Simulation summary

non-crystalline InGaZnO4 formed by cooling at 3 kelvin per picosecond, Ga atom (bonded to 4 O; 2.82 Å from the defect) at an O vacancy holding two H (charge 0; as two H on metals; the missing O was bonded to 2 In, 1 Ga and 1 Zn; nearest metals Ga at 1.7 Å, Zn at 2.0 Å, In at 2.2 Å, In at 2.6 Å and Zn at 3.3 Å) by DFT-r2SCAN (remark: not checked against measurements; a learned potential made the glass; with the core hole its sign may differ) => initial-state Ga 1s core-level binding energy shift relative to the Ga average in the defect-free film 0.01 eV, initial-state Ga 1s core-level binding energy shift relative to the same atom in the defect-free structure 0.01 eV